{"compound": "YTaIr₂Sb₂", "space_group": "Pmn2₁, #31", "method": "HSE", "electron band mass [m0]": 0.72}
{"compound": "Sn₅CdTe₃Se₃", "space_group": "P1, #1", "method": "r²SCAN", "remark": "doubtful", "electron band mass [m0]": 0.25}
{"compound": "HgGa₂Se₂", "space_group": "C2/m, #12", "method": "HSE", "remark": "doubtful", "electron band mass [m0]": 0.25}
{"compound": "Zn3Cd2S4Se", "space_group": "P1", "method": "BEEF-vdW", "electron band mass [m0]": 0.14}